Computed values

Calculations on a (110) slab of Y2V2O7 (C2/m) (thickness t = 16.0 Å) with r²SCAN+D3(BJ) (remark: doubtful: it includes the strain energy of another functional's geometry) yield a surface energy of 1.2 J/m².
With PBEsol, we obtain for Ga2Al3SbP4 (Cm) a hole mass (harmonic mean over directions) of 0.299 m_e and an energy of mixing from Ga2Al3Sb5 and Ga2Al3P5 in the Cm structure of 18.32 meV/atom.
With MACE-MPA-0 (machine-learned potential), we obtain for La3IrNi2Sn3 (P-62m) a bulk modulus of 80 GPa.
Calculations on Tl_In in In2MnTeO8 (Cmmm) (with 25% thallium) with r²SCAN+rVV10 yield a net spin moment of the cell of 6 μB and a largest spin moment on one atom of 2.646 μB.
Calculations on N_O (site 2 of 3) in kagome-staircase nickel orthovanadate (on 1 of 16 sublattice sites) with r2SCAN yield a lattice constant a of 5.858 Å, a lattice constant b of 11.34 Å, a lattice constant c of 8.196 Å, a mean distance from the doped site to its nearest neighbour of 1.766 Å and a change in volume per atom of -0.634 %.
With HSE06, we obtain for a (11-20) slab of TiCrC (R3m) (thickness t = 5.9 Å) (remark: doubtful: it includes the strain energy of another functional's geometry) a surface energy of 2.9 J/m².
Calculations on Hf2PdNiSi4 (Pm) with HSE06 yield a density of states within about 0.4 eV of the Fermi level of 0.369 states/eV per atom.
Calculations on a freestanding sheet of InGa3Te2Se2 (Cm) (N = 2 layers) with r²SCAN+D3(BJ) (remark: doubtful) yield an ionization energy of 5.5 eV.